Computed values

formula  symmetry  functional  states at the Fermi level [per eV per atom]
Cu2Ba3Sb4  C2/m  r²SCAN+rVV10  0.009
Ba3PbI2  C2/c  r²SCAN+rVV10  0.062
NiCr4V5  P4/mmm  r2SCAN meta-GGA  0.82
Pt3La6Ge  P2_1/m  r2SCAN meta-GGA  0.95